Simulation summary

cubic Pd4Mg3Sb (space group No. 229) / r2SCAN meta-GGA / formation enthalpy -0.67 eV per atom
rhombohedral GaCoAs (space group No. 166) / DFT (PBEsol) / formation enthalpy -0.25 eV per atom
trigonal Pt4YK (space group No. 164) / r2SCAN meta-GGA / formation enthalpy -0.71 eV per atom
monoclinic GaIr2 (space group No. 10) / r2SCAN meta-GGA / formation enthalpy -0.24 eV per atom
Co5Rh6Ge (space group P-3m1) / r2SCAN meta-GGA / formation enthalpy 0.01 eV per atom
tetragonal Rh4CoGe2 (space group No. 123) / r2SCAN meta-GGA / formation enthalpy -0.36 eV per atom
YAlC (space group Cmcm) / r2SCAN meta-GGA / formation enthalpy -0.51 eV per atom
tetragonal Zr3RbTe2 (space group No. 129) / rev-vdW-DF2 / formation enthalpy -0.68 eV per atom